Relaxed structures from a DFT study of the reaction C6H18NSi2* + H2 → SiMe3(NHSiMe3) + H* at a full inhibitor layer of hexamethyldisilazane (bound by SiMe3(NHSiMe3) → Si2C6H18N* + ½ H2; 1.9 per nm²) on bare Ru(0001)

They can include metastable forms and reference structures, such as a clean host or a free molecule. Learned potentials proposed many of the starting structures, and made any amorphous part.

A slab (C18H56N3Ru100Si6), relaxed in r2SCAN+rVV10 with the first 50 atoms held:
183
Lattice="13.485 0 0 -6.7425 11.6784 0 0 0 30" pbc="T T F"
Ru 0 1.557 6
Ru 2.697 1.557 6
Ru 5.394 1.557 6
Ru 8.091 1.557 6
Ru 10.788 1.557 6
Ru -1.349 3.893 6
Ru 1.348 3.893 6
Ru 4.045 3.893 6
Ru 6.742 3.893 6
Ru 9.439 3.893 6
Ru -2.697 6.229 6
Ru 0 6.229 6
Ru 2.697 6.229 6
Ru 5.394 6.229 6
Ru 8.091 6.229 6
Ru -4.046 8.564 6
Ru -1.349 8.564 6
Ru 1.348 8.564 6
Ru 4.045 8.564 6
Ru 6.742 8.564 6
Ru -5.394 10.9 6
Ru -2.697 10.9 6
Ru 0 10.9 6
Ru 2.697 10.9 6
Ru 5.394 10.9 6
Ru 1.348 0.779 8.126
Ru 4.045 0.779 8.126
Ru 6.742 0.779 8.126
Ru 9.439 0.779 8.126
Ru 12.136 0.779 8.126
Ru 0 3.114 8.126
Ru 2.697 3.114 8.126
Ru 5.394 3.114 8.126
Ru 8.091 3.114 8.126
Ru 10.788 3.114 8.126
Ru -1.349 5.45 8.126
Ru 1.348 5.45 8.126
Ru 4.045 5.45 8.126
Ru 6.742 5.45 8.126
Ru 9.439 5.45 8.126
Ru -2.697 7.786 8.126
Ru 0 7.786 8.126
Ru 2.697 7.786 8.126
Ru 5.394 7.786 8.126
Ru 8.091 7.786 8.126
Ru -4.046 10.121 8.126
Ru -1.349 10.121 8.126
Ru 1.348 10.121 8.126
Ru 4.045 10.121 8.126
Ru 6.742 10.121 8.126
Ru 0 1.562 10.239
Ru 5.402 1.565 10.239
Ru 8.09 1.554 10.244
Ru 10.782 1.553 10.219
Ru 4.055 3.887 10.221
Ru -2.695 6.236 10.245
Ru 2.703 6.233 10.241
Ru 8.094 6.224 10.239
Ru -4.041 8.552 10.247
Ru -1.364 8.56 10.215
Ru 1.359 8.564 10.245
Ru -0.006 10.901 10.245
Ru 2.697 1.555 10.264
Ru -1.354 3.889 10.264
Ru 1.342 3.891 10.253
Ru 6.739 3.89 10.257
Ru 9.443 3.893 10.265
Ru -0.002 6.225 10.253
Ru 5.397 6.22 10.257
Ru 4.045 8.568 10.267
Ru 6.74 8.565 10.267
Ru -5.4 10.898 10.265
Ru -2.694 10.9 10.252
Ru 2.704 10.901 10.258
Ru 5.386 10.897 10.262
Ru 1.339 0.793 12.315
Ru 4.056 0.761 12.306
Ru 6.75 0.791 12.287
Ru 9.439 0.787 12.341
Ru 12.155 0.79 12.307
Ru 0.025 3.136 12.3
Ru 2.695 3.113 12.321
Ru 8.06 3.126 12.295
Ru 10.776 3.116 12.336
Ru -1.341 5.419 12.304
Ru 4.045 5.419 12.307
Ru 6.799 5.448 12.295
Ru 1.322 5.467 12.29
Ru 9.446 5.46 12.303
Ru 0.015 7.786 12.312
Ru 2.664 7.784 12.282
Ru 5.4 7.76 12.324
Ru 8.113 7.756 12.313
Ru -4.062 10.138 12.334
Ru -1.34 10.115 12.322
Ru 1.356 10.139 12.277
Ru 6.752 10.124 12.31
Ru 5.381 3.108 12.377
Ru -2.668 7.779 12.374
Ru 4.035 10.108 12.391
H 2.71 0.008 13.394
H 8.095 9.315 13.376
C 10.715 1.371 13.982
C 4.114 3.793 14.003
C -1.403 8.501 13.954
H -0.309 8.139 14.145
H 11.82 1.041 14.166
H 3.044 3.388 14.204
H 4.015 4.916 14.227
H -1.348 9.634 14.197
H 5.997 7.759 14.279
H 10.705 2.418 14.386
H 4.226 7.297 14.492
H 2.925 9.68 14.657
H 6.976 3.868 14.811
H 1.696 5.801 14.834
N 3.781 10.225 14.811
H 0.873 11.269 14.89
H 5.263 0.799 14.992
H -0.112 3.457 14.961
C 5.142 7.637 14.995
H -2.089 5.523 15.167
H 9.032 7.436 15.207
Si 10.01 0.196 15.282
H 6.763 10.734 15.293
H 9.238 5.056 15.543
C 8.177 0.182 15.621
H 7.768 1.197 15.587
Si 4.907 3.195 15.624
H 5.469 6.82 15.644
Si -2.021 7.808 15.617
H -4.096 9.103 15.643
H 3.674 1.048 15.72
N 6.511 3.805 15.718
N -1.528 6.163 15.722
H 1.345 7.282 15.703
C 4.727 1.341 15.776
C 1.442 6.2 15.827
C -3.846 8.062 15.867
Si 4.846 9.256 15.864
H 9.564 3.382 15.955
C -0.206 3.609 16.045
C 6.453 10.144 16.162
H 7.234 9.399 16.337
H -1.159 3.177 16.362
C 9.239 4.339 16.37
H 0.595 3.042 16.529
Si -0.142 5.426 16.464
H 2.286 6.008 16.491
H 1.248 11.449 16.62
H 5.12 1.016 16.746
H 11.898 0.892 16.784
H -1.374 9.871 16.787
C 10.824 0.738 16.886
H -4.111 7.853 16.908
H -0.046 8.718 16.881
C -1.134 8.813 16.929
H 2.899 3.665 17.016
H 6.418 10.8 17.033
C 3.96 3.92 17.073
Si 7.519 4.206 17.068
H 9.98 4.671 17.101
H 4.047 5.008 17.108
H 10.384 1.701 17.16
H 7.158 6.665 17.163
H 3.059 8.26 17.262
C 3.975 8.821 17.464
H 10.647 0.06 17.722
C 7.055 5.837 17.869
H -1.455 8.533 17.934
H 7.736 1.907 17.995
H 4.337 3.525 18.021
H 4.628 8.171 18.055
H 3.715 9.678 18.085
H 6.028 5.832 18.242
C -0.186 5.626 18.325
C 7.435 2.88 18.389
H -0.087 6.669 18.631
H -1.12 5.241 18.742
H 7.713 6.043 18.718
H 6.43 2.773 18.803
H 0.639 5.071 18.782
H 8.102 3.127 19.219

A slab (C18H56N3Ru100Si6), relaxed in r2SCAN+rVV10 with the first 50 atoms held:
183
Lattice="13.485 0 0 -6.7425 11.6784 0 0 0 30" pbc="T T F"
Ru 0 1.557 6
Ru 2.697 1.557 6
Ru 5.394 1.557 6
Ru 8.091 1.557 6
Ru 10.788 1.557 6
Ru -1.349 3.893 6
Ru 1.348 3.893 6
Ru 4.045 3.893 6
Ru 6.742 3.893 6
Ru 9.439 3.893 6
Ru -2.697 6.229 6
Ru 0 6.229 6
Ru 2.697 6.229 6
Ru 5.394 6.229 6
Ru 8.091 6.229 6
Ru -4.046 8.564 6
Ru -1.349 8.564 6
Ru 1.348 8.564 6
Ru 4.045 8.564 6
Ru 6.742 8.564 6
Ru -5.394 10.9 6
Ru -2.697 10.9 6
Ru 0 10.9 6
Ru 2.697 10.9 6
Ru 5.394 10.9 6
Ru 1.348 0.779 8.126
Ru 4.045 0.779 8.126
Ru 6.742 0.779 8.126
Ru 9.439 0.779 8.126
Ru 12.136 0.779 8.126
Ru 0 3.114 8.126
Ru 2.697 3.114 8.126
Ru 5.394 3.114 8.126
Ru 8.091 3.114 8.126
Ru 10.788 3.114 8.126
Ru -1.349 5.45 8.126
Ru 1.348 5.45 8.126
Ru 4.045 5.45 8.126
Ru 6.742 5.45 8.126
Ru 9.439 5.45 8.126
Ru -2.697 7.786 8.126
Ru 0 7.786 8.126
Ru 2.697 7.786 8.126
Ru 5.394 7.786 8.126
Ru 8.091 7.786 8.126
Ru -4.046 10.121 8.126
Ru -1.349 10.121 8.126
Ru 1.348 10.121 8.126
Ru 4.045 10.121 8.126
Ru 6.742 10.121 8.126
Ru 0.005 1.558 10.241
Ru 5.399 1.563 10.245
Ru 8.089 1.551 10.24
Ru 10.782 1.552 10.219
Ru 4.05 3.889 10.218
Ru -2.689 6.237 10.241
Ru 2.703 6.232 10.245
Ru 8.091 6.227 10.247
Ru -4.039 8.56 10.244
Ru -1.363 8.562 10.219
Ru -0.005 10.894 10.24
Ru 2.695 1.555 10.261
Ru -1.353 3.89 10.262
Ru 1.343 3.89 10.255
Ru 6.74 3.891 10.262
Ru 9.446 3.893 10.257
Ru -0.002 6.227 10.258
Ru 5.391 6.225 10.261
Ru 1.357 8.563 10.253
Ru 4.046 8.567 10.271
Ru 6.741 8.569 10.265
Ru -5.399 10.901 10.254
Ru -2.696 10.897 10.254
Ru 2.705 10.899 10.256
Ru 5.392 10.893 10.265
Ru 4.036 0.742 12.294
Ru 1.359 0.77 12.294
Ru 6.742 0.769 12.294
Ru 9.468 0.791 12.332
Ru 12.148 0.794 12.309
Ru 0.019 3.134 12.301
Ru 2.686 3.103 12.329
Ru 8.082 3.112 12.329
Ru 10.787 3.1 12.327
Ru -1.337 5.414 12.303
Ru 4.04 5.421 12.315
Ru 1.318 5.469 12.292
Ru 6.777 5.469 12.308
Ru 9.459 5.474 12.314
Ru 0.013 7.785 12.32
Ru 2.665 7.776 12.288
Ru 5.407 7.77 12.326
Ru 8.126 7.793 12.293
Ru -1.356 10.128 12.33
Ru 1.357 10.136 12.276
Ru 6.789 10.125 12.298
Ru -4.08 10.15 12.293
Ru 5.348 3.116 12.394
Ru -2.696 7.78 12.365
Ru 4.033 10.107 12.395
H 6.733 2.313 13.368
H 8.139 4.675 13.385
C -1.439 8.504 13.948
C 10.709 1.335 14.02
C 4.062 3.812 14.016
H 11.807 1.002 14.2
H 2.979 3.421 14.197
H 3.967 4.939 14.232
H 6.067 7.73 14.248
H -0.362 8.12 14.166
H -1.379 9.632 14.206
H 10.694 2.379 14.42
H 4.323 7.283 14.615
H 2.993 9.588 14.71
H 0.84 11.164 14.723
N 3.81 10.201 14.8
H 6.913 3.797 14.946
H 7.16 10.185 14.867
H 5.155 0.803 14.995
H -0.095 3.477 14.998
H 1.652 5.905 15.021
H 8.921 7.322 15.029
C 5.263 7.668 15.032
H -2.176 5.495 15.106
Si 9.951 0.144 15.272
H -4.286 9.018 15.421
C 8.102 0.044 15.511
H 7.66 1.045 15.528
H 3.51 1.068 15.581
Si -2.167 7.783 15.557
C 4.56 1.335 15.743
Si 4.79 3.189 15.656
N -1.656 6.146 15.69
H 5.645 6.9 15.711
C -4.015 7.995 15.696
N 6.402 3.759 15.824
Si 5.02 9.348 15.795
C 6.607 10.318 15.808
H 9.404 3.401 15.914
H 9.171 5.139 15.91
H 1.171 7.357 15.88
H 6.466 11.393 15.938
C 1.303 6.277 15.994
C -0.281 3.621 16.071
H -1.245 3.162 16.309
C 9.126 4.25 16.544
Si -0.296 5.439 16.508
H 1.149 11.242 16.474
H 0.491 3.074 16.62
H 7.253 9.962 16.615
H 4.853 0.97 16.733
H 2.094 6.112 16.727
H -4.335 7.813 16.727
H -1.661 9.85 16.786
C -1.403 8.797 16.938
C 10.58 0.682 16.961
H 2.751 3.674 16.998
H -0.313 8.729 16.968
H 11.664 0.675 17.078
H 10.246 1.713 17.113
C 3.813 3.915 17.082
H 3.914 5.002 17.113
Si 7.397 4.051 17.211
H 9.879 4.366 17.326
H 7.041 6.492 17.474
H 3.341 8.696 17.511
C 4.378 9.045 17.528
H 10.138 0.087 17.763
H -1.789 8.498 17.915
H 7.603 1.687 17.954
H 4.164 3.518 18.039
H 4.977 8.253 17.988
C 6.921 5.619 18.121
H 4.434 9.918 18.176
C 7.296 2.625 18.421
C -0.46 5.613 18.365
H 5.886 5.596 18.471
H -1.408 5.2 18.721
H -0.408 6.655 18.686
H 6.28 2.486 18.8
H 0.349 5.075 18.867
H 7.562 5.766 18.995
H 7.943 2.799 19.285

A slab (C18H54N3Ru100Si6), relaxed in r2SCAN+rVV10 with the first 50 atoms held:
181
Lattice="13.485 0 0 -6.7425 11.6784 0 0 0 30" pbc="T T F"
Ru 0 1.557 6
Ru 2.697 1.557 6
Ru 5.394 1.557 6
Ru 8.091 1.557 6
Ru 10.788 1.557 6
Ru -1.349 3.893 6
Ru 1.348 3.893 6
Ru 4.045 3.893 6
Ru 6.742 3.893 6
Ru 9.439 3.893 6
Ru -2.697 6.229 6
Ru 0 6.229 6
Ru 2.697 6.229 6
Ru 5.394 6.229 6
Ru 8.091 6.229 6
Ru -4.046 8.564 6
Ru -1.349 8.564 6
Ru 1.348 8.564 6
Ru 4.045 8.564 6
Ru 6.742 8.564 6
Ru -5.394 10.9 6
Ru -2.697 10.9 6
Ru 0 10.9 6
Ru 2.697 10.9 6
Ru 5.394 10.9 6
Ru 1.348 0.779 8.126
Ru 4.045 0.779 8.126
Ru 6.742 0.779 8.126
Ru 9.439 0.779 8.126
Ru 12.136 0.779 8.126
Ru 0 3.114 8.126
Ru 2.697 3.114 8.126
Ru 5.394 3.114 8.126
Ru 8.091 3.114 8.126
Ru 10.788 3.114 8.126
Ru -1.349 5.45 8.126
Ru 1.348 5.45 8.126
Ru 4.045 5.45 8.126
Ru 6.742 5.45 8.126
Ru 9.439 5.45 8.126
Ru -2.697 7.786 8.126
Ru 0 7.786 8.126
Ru 2.697 7.786 8.126
Ru 5.394 7.786 8.126
Ru 8.091 7.786 8.126
Ru -4.046 10.121 8.126
Ru -1.349 10.121 8.126
Ru 1.348 10.121 8.126
Ru 4.045 10.121 8.126
Ru 6.742 10.121 8.126
Ru 0.004 1.557 10.243
Ru 5.398 1.565 10.245
Ru 8.09 1.554 10.241
Ru 10.781 1.553 10.22
Ru 4.054 3.888 10.222
Ru -2.694 6.235 10.247
Ru 2.703 6.232 10.244
Ru 8.092 6.228 10.245
Ru -4.04 8.558 10.247
Ru -1.363 8.561 10.217
Ru 1.358 8.563 10.249
Ru -0.006 10.9 10.248
Ru 2.697 1.554 10.264
Ru -1.354 3.889 10.265
Ru 1.344 3.889 10.255
Ru 6.739 3.892 10.256
Ru 9.443 3.892 10.262
Ru -0.001 6.226 10.256
Ru 5.396 6.221 10.263
Ru 4.047 8.568 10.271
Ru 6.742 8.566 10.266
Ru -5.398 10.899 10.254
Ru -2.696 10.896 10.255
Ru 2.705 10.899 10.258
Ru 5.392 10.893 10.267
Ru 4.045 0.747 12.295
Ru 1.36 0.768 12.296
Ru 6.748 0.796 12.287
Ru 9.447 0.792 12.338
Ru 12.15 0.793 12.308
Ru 0.025 3.132 12.302
Ru 2.687 3.101 12.329
Ru 8.061 3.126 12.295
Ru 10.774 3.114 12.336
Ru -1.338 5.417 12.306
Ru 4.043 5.422 12.315
Ru 6.801 5.444 12.297
Ru 1.32 5.468 12.293
Ru 9.439 5.455 12.302
Ru 0.015 7.785 12.318
Ru 2.664 7.778 12.286
Ru 5.409 7.765 12.33
Ru 8.128 7.774 12.296
Ru -4.08 10.148 12.296
Ru -1.352 10.126 12.33
Ru 1.358 10.134 12.277
Ru 6.79 10.124 12.299
Ru 5.388 3.104 12.378
Ru -2.689 7.78 12.371
Ru 4.034 10.108 12.395
C -1.424 8.504 13.949
C 10.712 1.349 14.005
C 4.106 3.788 13.986
H 11.81 1.009 14.187
H 3.03 3.388 14.19
H 4.013 4.913 14.219
H -0.339 8.13 14.157
H -1.369 9.635 14.202
H 6.055 7.706 14.251
H 10.704 2.394 14.408
H 4.286 7.306 14.569
H 2.979 9.609 14.703
H 0.844 11.173 14.746
H 6.963 3.798 14.83
N 3.801 10.214 14.796
H 7.165 10.139 14.861
H 5.194 0.765 14.971
H -0.085 3.478 14.984
H 1.707 5.88 14.986
C 5.226 7.664 15.011
H -2.128 5.504 15.132
H 8.967 7.359 15.086
Si 9.954 0.163 15.264
C 8.105 0.087 15.509
H 7.672 1.093 15.475
H -4.215 9.044 15.5
H 3.569 1.056 15.6
Si 4.87 3.163 15.609
Si -2.109 7.792 15.579
C 4.627 1.313 15.729
N 6.488 3.727 15.731
H 9.2 5.081 15.67
N -1.592 6.155 15.7
H 5.567 6.883 15.696
H 1.251 7.341 15.844
C -3.95 8.013 15.754
Si 5.005 9.345 15.782
C 6.605 10.293 15.795
H 9.526 3.374 15.894
H 6.482 11.37 15.912
C 1.373 6.26 15.961
C -0.232 3.621 16.063
H -1.186 3.161 16.335
C 9.206 4.28 16.414
Si -0.226 5.438 16.498
H 1.141 11.334 16.493
H 0.56 3.072 16.58
H 7.239 9.934 16.611
H 4.944 0.959 16.715
H 2.173 6.089 16.685
H -4.254 7.819 16.788
H -1.561 9.861 16.787
C 10.605 0.693 16.948
H -0.217 8.732 16.945
C -1.307 8.807 16.938
H 2.859 3.655 16.987
C 3.92 3.91 17.044
H 11.69 0.676 17.051
H 10.282 1.725 17.112
Si 7.487 4.084 17.101
H 4.007 4.998 17.051
H 9.952 4.532 17.17
H 7.112 6.53 17.29
H 3.333 8.682 17.501
C 4.368 9.038 17.516
H 10.169 0.097 17.752
H 7.698 1.745 17.919
H -1.673 8.516 17.925
H 4.295 3.537 18.001
C 7.005 5.677 17.964
H 4.975 8.251 17.975
H 4.419 9.912 18.165
H 5.976 5.657 18.329
C 7.406 2.7 18.36
C -0.36 5.616 18.358
H -1.301 5.203 18.731
H -0.303 6.658 18.677
H 6.398 2.58 18.767
H 0.458 5.079 18.847
H 7.657 5.854 18.824
H 8.074 2.9 19.202

A slab (C12H37N2Ru100Si4), relaxed in r2SCAN+rVV10 with the first 50 atoms held:
155
Lattice="13.485 0 0 -6.7425 11.6784 0 0 0 30" pbc="T T F"
Ru 0 1.557 6
Ru 2.697 1.557 6
Ru 5.394 1.557 6
Ru 8.091 1.557 6
Ru 10.788 1.557 6
Ru -1.349 3.893 6
Ru 1.348 3.893 6
Ru 4.045 3.893 6
Ru 6.742 3.893 6
Ru 9.439 3.893 6
Ru -2.697 6.229 6
Ru 0 6.229 6
Ru 2.697 6.229 6
Ru 5.394 6.229 6
Ru 8.091 6.229 6
Ru -4.046 8.564 6
Ru -1.349 8.564 6
Ru 1.348 8.564 6
Ru 4.045 8.564 6
Ru 6.742 8.564 6
Ru -5.394 10.9 6
Ru -2.697 10.9 6
Ru 0 10.9 6
Ru 2.697 10.9 6
Ru 5.394 10.9 6
Ru 1.348 0.779 8.126
Ru 4.045 0.779 8.126
Ru 6.742 0.779 8.126
Ru 9.439 0.779 8.126
Ru 12.136 0.779 8.126
Ru 0 3.114 8.126
Ru 2.697 3.114 8.126
Ru 5.394 3.114 8.126
Ru 8.091 3.114 8.126
Ru 10.788 3.114 8.126
Ru -1.349 5.45 8.126
Ru 1.348 5.45 8.126
Ru 4.045 5.45 8.126
Ru 6.742 5.45 8.126
Ru 9.439 5.45 8.126
Ru -2.697 7.786 8.126
Ru 0 7.786 8.126
Ru 2.697 7.786 8.126
Ru 5.394 7.786 8.126
Ru 8.091 7.786 8.126
Ru -4.046 10.121 8.126
Ru -1.349 10.121 8.126
Ru 1.348 10.121 8.126
Ru 4.045 10.121 8.126
Ru 6.742 10.121 8.126
Ru 0.006 1.557 10.24
Ru 8.09 1.554 10.239
Ru 10.78 1.553 10.217
Ru 4.053 3.888 10.219
Ru -2.692 6.231 10.243
Ru 2.697 6.236 10.246
Ru 8.093 6.229 10.245
Ru -1.353 8.565 10.247
Ru -2.695 10.895 10.246
Ru -0.004 10.898 10.25
Ru 2.698 1.555 10.259
Ru 5.396 1.562 10.25
Ru -1.352 3.891 10.259
Ru 1.346 3.888 10.251
Ru 6.74 3.89 10.252
Ru 9.443 3.892 10.26
Ru -0.005 6.225 10.25
Ru 5.394 6.223 10.257
Ru -4.042 8.56 10.255
Ru 1.354 8.566 10.255
Ru 4.044 8.571 10.265
Ru 6.743 8.567 10.263
Ru -5.394 10.898 10.254
Ru 2.702 10.899 10.259
Ru 5.392 10.893 10.27
Ru 4.051 0.732 12.294
Ru 1.359 0.773 12.291
Ru 6.744 0.792 12.293
Ru 9.449 0.796 12.332
Ru 12.159 0.795 12.307
Ru 0.028 3.13 12.296
Ru 2.692 3.1 12.332
Ru 8.052 3.125 12.294
Ru 10.782 3.114 12.332
Ru 4.038 5.426 12.304
Ru 9.439 5.436 12.304
Ru -1.341 5.451 12.3
Ru 1.307 5.476 12.294
Ru 6.8 5.451 12.29
Ru -2.675 7.771 12.332
Ru 0.009 7.78 12.301
Ru 2.653 7.782 12.292
Ru 5.406 7.765 12.326
Ru 8.104 7.766 12.321
Ru -4.04 10.145 12.334
Ru -1.329 10.124 12.303
Ru 1.32 10.112 12.289
Ru 6.774 10.136 12.299
Ru 5.396 3.107 12.373
Ru 4.033 10.118 12.397
H -4.035 8.567 13.384
C 10.738 1.396 13.967
C 4.136 3.833 13.965
H 11.839 1.055 14.161
H 3.089 3.388 14.203
H 3.983 4.967 14.166
H 6.023 7.689 14.243
H 10.738 2.442 14.376
H 4.234 7.373 14.554
H 7.011 4.016 14.712
H 3.004 9.678 14.729
H 7.202 10.113 14.721
N 3.837 10.274 14.787
H 0.882 11.259 14.833
C 5.187 7.692 14.998
H 5.356 0.974 15.119
Si 10.011 0.231 15.261
H 9.335 5.487 15.426
H 7.764 1.209 15.484
C 8.172 0.195 15.555
Si 4.97 3.388 15.618
H 9.651 3.773 15.634
N 6.567 4.034 15.633
H 5.496 6.9 15.684
C 6.697 10.257 15.689
H 3.759 1.247 15.811
Si 5.053 9.39 15.75
C 4.811 1.546 15.873
H 6.648 11.333 15.86
C 9.339 4.676 16.163
H 7.363 9.826 16.445
H 1.222 11.494 16.562
H 3.945 5.312 16.833
C 10.744 0.814 16.89
H 11.832 0.763 16.945
H 5.186 1.256 16.859
Si 7.649 4.465 16.921
H 10.1 4.912 16.911
H 10.467 1.868 16.998
H 2.957 3.856 16.982
C 3.984 4.229 16.973
H 7.295 6.919 17.085
C 4.473 9.167 17.515
H 3.424 8.858 17.557
H 10.325 0.284 17.746
H 7.957 2.159 17.803
C 7.163 6.069 17.76
H 4.41 4.035 17.962
H 5.066 8.374 17.979
H 6.124 6.058 18.098
H 4.588 10.062 18.124
C 7.656 3.121 18.226
H 7.793 6.245 18.637
H 6.666 2.988 18.67
H 8.346 3.363 19.039

A slab (C12H37N2Ru100Si4), relaxed in r2SCAN+rVV10 with the first 50 atoms held:
155
Lattice="13.485 0 0 -6.7425 11.6784 0 0 0 30" pbc="T T F"
Ru 0 1.557 6
Ru 2.697 1.557 6
Ru 5.394 1.557 6
Ru 8.091 1.557 6
Ru 10.788 1.557 6
Ru -1.348 3.893 6
Ru 1.348 3.893 6
Ru 4.045 3.893 6
Ru 6.742 3.893 6
Ru 9.44 3.893 6
Ru -2.697 6.228 6
Ru 0 6.228 6
Ru 2.697 6.228 6
Ru 5.394 6.228 6
Ru 8.091 6.228 6
Ru -4.045 8.564 6
Ru -1.348 8.564 6
Ru 1.348 8.564 6
Ru 4.045 8.564 6
Ru 6.742 8.564 6
Ru -5.394 10.9 6
Ru -2.697 10.9 6
Ru 0 10.9 6
Ru 2.697 10.9 6
Ru 5.394 10.9 6
Ru 1.348 0.779 8.126
Ru 4.045 0.779 8.126
Ru 6.742 0.779 8.126
Ru 9.44 0.779 8.126
Ru 12.136 0.779 8.126
Ru 0 3.114 8.126
Ru 2.697 3.114 8.126
Ru 5.394 3.114 8.126
Ru 8.091 3.114 8.126
Ru 10.788 3.114 8.126
Ru -1.348 5.45 8.126
Ru 1.348 5.45 8.126
Ru 4.045 5.45 8.126
Ru 6.742 5.45 8.126
Ru 9.44 5.45 8.126
Ru -2.697 7.786 8.126
Ru 0 7.786 8.126
Ru 2.697 7.786 8.126
Ru 5.394 7.786 8.126
Ru 8.091 7.786 8.126
Ru -4.045 10.121 8.126
Ru -1.348 10.121 8.126
Ru 1.348 10.121 8.126
Ru 4.045 10.121 8.126
Ru 6.742 10.121 8.126
Ru 0.006 1.557 10.24
Ru 8.09 1.554 10.24
Ru 10.779 1.554 10.216
Ru 4.053 3.887 10.218
Ru -2.693 6.232 10.246
Ru 2.696 6.237 10.245
Ru 8.095 6.226 10.243
Ru -1.354 8.566 10.249
Ru -2.691 10.897 10.242
Ru -0.005 10.898 10.249
Ru 2.699 1.553 10.261
Ru 5.395 1.561 10.254
Ru -1.353 3.892 10.259
Ru 1.346 3.889 10.25
Ru 6.741 3.892 10.254
Ru 9.443 3.894 10.26
Ru -0.006 6.224 10.252
Ru 5.396 6.223 10.256
Ru -4.043 8.561 10.259
Ru 1.353 8.566 10.255
Ru 4.044 8.571 10.264
Ru 6.743 8.567 10.267
Ru -5.395 10.895 10.26
Ru 2.701 10.899 10.259
Ru 5.389 10.895 10.266
Ru 4.047 0.737 12.297
Ru 1.353 0.784 12.296
Ru 6.746 0.787 12.295
Ru 9.442 0.792 12.334
Ru 12.161 0.795 12.306
Ru 0.03 3.131 12.295
Ru 2.693 3.1 12.331
Ru 8.054 3.125 12.294
Ru 10.779 3.115 12.332
Ru -1.342 5.448 12.303
Ru 4.039 5.425 12.302
Ru 1.305 5.476 12.295
Ru 6.794 5.45 12.292
Ru 9.442 5.45 12.306
Ru -2.682 7.776 12.305
Ru 0.011 7.781 12.305
Ru 2.652 7.783 12.289
Ru 5.397 7.763 12.326
Ru 8.121 7.762 12.318
Ru -4.026 10.134 12.329
Ru -1.339 10.114 12.304
Ru 1.316 10.117 12.29
Ru 6.774 10.14 12.313
Ru 5.395 3.108 12.372
Ru 4.034 10.118 12.393
H -5.362 9.327 13.386
C 10.728 1.406 13.954
C 4.134 3.836 13.966
H 11.836 1.077 14.145
H 3.092 3.387 14.206
H 3.977 4.969 14.166
H 6.055 7.856 14.242
H 10.722 2.455 14.362
H 4.279 7.364 14.434
H 7.025 4.021 14.719
H 2.932 9.733 14.682
N 3.798 10.271 14.794
C 5.194 7.7 14.947
H 0.893 11.339 14.946
H 5.392 0.991 15.134
Si 10.045 0.248 15.278
H 6.735 10.865 15.291
H 9.37 5.421 15.424
C 8.221 0.265 15.645
H 7.835 1.288 15.584
Si 4.975 3.399 15.618
N 6.57 4.05 15.634
H 5.526 6.87 15.575
H 9.665 3.718 15.743
H 3.779 1.248 15.796
Si 4.88 9.304 15.836
C 4.826 1.558 15.877
C 6.479 10.211 16.132
C 9.345 4.655 16.207
H 7.294 9.488 16.224
H 11.967 1.016 16.7
H 1.299 11.573 16.661
C 10.902 0.831 16.843
H 3.936 5.33 16.809
H 5.186 1.274 16.87
Si 7.635 4.499 16.933
H 2.963 3.867 16.987
C 3.987 4.249 16.967
H 10.087 4.927 16.963
H 7.315 6.961 17.015
H 6.458 10.81 17.042
H 10.441 1.789 17.105
H 3.096 8.263 17.191
C 3.983 8.862 17.416
H 10.775 0.171 17.703
C 7.157 6.135 17.712
H 7.899 2.217 17.891
H 4.418 4.076 17.957
H 6.11 6.147 18.026
H 3.663 9.726 18
H 4.635 8.255 18.05
C 7.597 3.194 18.276
H 7.77 6.328 18.597
H 6.597 3.082 18.703
H 8.272 3.456 19.095
